Computed values

| compound | symmetry | theory | result |
|---|---|---|---|
| Ga₂Zn₂Ag₇ | Imm2, no. 44 | DFT (r2SCAN) | elastic shear modulus 20.5 GPa; modulus of elasticity 57.4 GPa; transverse contraction ratio 0.40; density 9.28 g/cm³; bulk modulus of elasticity 96.2 GPa; elastic anisotropy index Aᵁ 2.9 |
| iron metagermanate clinopyroxene | - | r2SCAN+U | B/G ratio 2.37; longitudinal elastic wave velocity (vl) 6.19 km/s; transverse wave speed cT 3.22 km/s; average acoustic velocity 3.60 km/s; Debye temp. 475 K; minimum lattice thermal conductivity κ_min 1.4 W/(m·K) |
| C₉H₁₅ClN₂O₃ | P2₁, no. 4 | r2SCAN+rVV10 | E_above_hull 122 meV/atom; cohesive energy 4.54 eV per atom; density 1.40 g/cm³ |
| CaY3Ni14 | R3m | DFT (r2SCAN) | calcium 3d density of states at the Fermi energy per eV per calcium atom 0.17; yttrium 4d density of states at the Fermi energy per eV per yttrium atom 0.34; nickel 3d density of states at the Fermi energy per eV per nickel atom 0.75 |
| boehmite (aluminum oxyhydroxide) | Cmc2₁, no. 36 | r2SCAN+rVV10 | hole effective mass along [100] 0.58 m_0; c-axis hole effective mass 1.4 m_0 |
| RuNiMg₄La₂ | Amm2, no. 38 | DFT (r2SCAN) | electric field gradient (EFG) Vzz at nickel nuclei -4.52 ×10²¹ V/m²; asymmetry parameter η of the Ni EFG tensor 0.84; size of the Ni NMR quadrupolar coupling CQ 17.7 MHz; highest nuclear quadrupole resonance frequency of nickel 9.85 MHz; electric field gradient (EFG) Vzz at ruthenium nuclei -13.4 ×10²¹ V/m²; asymmetry parameter η of the Ru EFG tensor 0.18 |
| V₂CoMg₂O₈ | Cmce, no. 64 | hybrid DFT (HSE06) | theoretical Eg 3.7 eV |
| Fe₂GeO₅ | Cmcm, no. 63 | r2SCAN+U | energy separation to the next valence band of the same spin 0.00 eV |